Stillinger-Weber (force field) gives Hg<sub>2</sub>ZnCd<sub>3</sub>S<sub>2</sub>Se<sub>4</sub> in P1, triclinic a bulk modulus K of 59 GPa. SevenNet-0 (machine-learned potential) predicts that SrAg5In in I-4m2 has a bulk modulus K of 61 GPa. DFT-PBEsol predicts that Mo4InGeC2 in P-6m2 has a bulk modulus K of 208 GPa. DFT-PBEsol gives YTi<sub>2</sub>Co<sub>2</sub> in I4/mmm, tetragonal a bulk modulus K of 131 GPa.